Calculated properties

the reaction SiHCH3* → SiCH3* + H* on Si-terminated TaSi2(10-12) / optB88-vdW//rev-vdW-DF2 (remark: not checked against measurements; the surface itself rearranges) / ΔE of reaction with adsorbates at infinite separation: -0.03 eV
HF on Si-terminated tetragonal WSi2(112) / rev-vdW-DF2 (remark: this method missed its lab check on binding energies) / harmonic ΔG_ads at 200 °C, 10 Pa: 0.68 eV / harmonic ΔG_ads at 300 °C, 10 Pa: 0.87 eV / harmonic ΔG_ads at 400 °C, 10 Pa: 1.05 eV
a free-standing (111) film of 5 cation layers cut from polar orthorhombic (Pca21) HfO2, polar axis c, with 4 H2O taken up on each face and 1 × (H⁺ taken off on the positive face and H⁺ added on the negative face) per 45 Å² cell / r2SCAN+rVV10 (remark: not checked against measurements; some molecules are loosely bound and turn easily; sensitive to the arrangement of H) / vacuum level (VL) offset of the +P face with respect to the −P face: 1.00 eV / ΔIP vs. bare film (bulk VBM reference, mean of both surfaces): -1.67 eV
gaseous BH2(OH), name: hydroxyborane / ωB97M-V//ωB97X-D3(BJ) / energy change of the cation on relaxation from the neutral geometry: -0.78 eV
AlAs, C_Al center, charge -1, defect conc. 1E20 cm-3, w/o free-carrier scattering / r2SCAN + T-matrix and Boltzmann transport (remark: this method missed its lab check on dopants that give free carriers) / κ_lat at 300 K with the defects modeled as pure mass disorder: 91.2 W/m-K
amorphous SiO2 with 4.1 OH per nm², band of the torsion of OH bonded to Si (one mode per cell) at the reacting site before the step O-H* + O-Hf(C5H5)(NMe2)2* → (O)2Hf(C5H5)(NMe2)* + HNMe2 (earlier: HfCp(NMe2)3 binds at O-H and loses NMe2 as HNMe2), 1.5 nm² cell / PBEsol (remark: not checked against measurements; one small patch, and a learned potential made the glass; rough, from few k-points) / IR intensity per cell summed over both in-plane directions: 94 km/mol
a free-standing (112) film of 8 cation layers cut from tetragonal (P42/nmc) Hf0.5Zr0.5O2, indexed on a 3.6 × 3.6 × 5.2 Å cell, Hf and Zr in alternate planes, with 3 HF taken up on each face per 37 Å² cell / r2SCAN on r2SCAN+rVV10 geometries (remark: not checked against measurements; it may have no barrier to the lower form; only metastable) / surface energy γ (mean of both faces, relative to the crystal and free HF at 0 K): -1.04 J/m² / excess energy over the bulk monoclinic (P21/c) polymorph and free HF molecules at 0 K: -184.4 meV per cation
ZrO2:Y (Pca2₁, 6.25% cation-site substitution, 1.56% of O sites vacant for charge balance), epitaxially strained to the (111) plane of the polar phase at +2% biaxial strain, in its own lowest-energy orientation, single Zr30Y2O63 SQS / r2SCAN+rVV10 (remark: not checked against measurements) / energy difference from the polar Pca2_1 film, E − E_film(Pca2_1): 0.0 meV per formula unit
+2 charge state of the peroxide created when holes self-trap in amorphous 1:1:2 In-Ga-Zn oxide / HSE06 (remark: a learned potential made the glass; not checked against measurements, and a related check on crystals missed) / σ[ε(+2/0)] across sites at the VBM: 0.10 eV / s.d. across sites at the valence band maximum of the transition energy level ε(+2/0), with the VBM as the energy zero: 0.09 eV
wurtzite Al0.75Sc0.25N with Y on 8.33% of the cation sites, (0001) film at +3% biaxial strain, one quasi-random Al32Sc12Y4N48 cell / r2SCAN (remark: not checked against measurements) / ε⊥^S (static, E ⊥ c): 10.31 / static dielectric constant along c at fixed strain: 15.81
aqueous cleavage of the Si-As bond of SiH2(OH)-AsH2 (a cluster model of arsenic-doped silicon) by HF, microsolvated by 3 extra waters, 1 mol/L etchant, associative route / DLPNO-CCSD(T)/CBS//B3LYP-D4 plus ωB97M-V/SMD solvation (remark: this method missed its lab check) / overall free-energy barrier ΔG‡ (25 °C, largest climb from the reactants or any earlier minimum): 70.8 kJ mol⁻¹ / log10 k (Eyring, per bond, k in s⁻¹, 25 °C, 1 M etchant): 0.4
wz-Al0.67Sc0.33N with a cation-site Ga concentration of 16.7%, film orientation (0001), -1% biaxial strain, Al24Sc16Ga8N48 simulation cell, one quasi-random structure / r2SCAN (remark: not checked against measurements) / ε⊥^S (static, E ⊥ c): 9.65 / static dielectric constant along c at fixed strain: 12.33